Calculated properties

DFT-HSE06 predicts that the carbon interstitial (C_i) in the vicinity of the SiO$_{2}$–4H-SiC(1$\bar{1}$00) interface (3.9 Å into the 4H-SiC from interface 1, bonded to 1 C + 2 Si at charge +2, bonded to 1 C + 3 Si at charge -2) (remark: one site in one model; this method missed its lab check) has a position of the -1/-2 charge transition level relative to the valence-band maximum of 4H-SiC of 2.89 eV, a -1/-2 charge-transition level with respect to the 4H-SiC CBM, positive below it of 0.25 eV, a -1/-2 CTL referenced to the VBM of amorphous SiO$_{2}$ of 5.04 eV and a (-1/-2) charge transition level below the CBM of amorphous SiO$_{2}$ of 2.43 eV.